Within r2SCAN+U, TlFeO(CO₃) in No. 62 is found to have a volume of 13.1 A^3/atom.

Ti₆NH in No. 163 was studied in r²SCAN, where its magnetic moment equals 0.00 μB per atom.

Al₂V₂BO₈ in No. 4 was studied in HSE06, where its E (HSE06) equals 308 GPa, its G_HSE06 equals 121 GPa and its bulk modulus (K) equals 226 GPa.

In2TeS5 in P1 was studied in r2SCAN+rVV10, where its compression modulus equals 22 GPa.

Within r²SCAN, β-PbO2 in P42/mnm is found to have an E_form of -0.96 eV/atom. In the lab, it shows a formation enthalpy of -0.9584 eV/atom (tetragonal, 298 K).

Sr₂Sc₂O₅ in No. 164 was studied in r²SCAN, where its volume equals 13.4 A^3/atom.

Within r2SCAN+U, InMoO₃ in No. 155 is found to have a computed min. direct gap of 1.95 eV.

Ti2TaN2 in C2/m was studied in r²SCAN, where its volume equals 11.5 A^3/atom.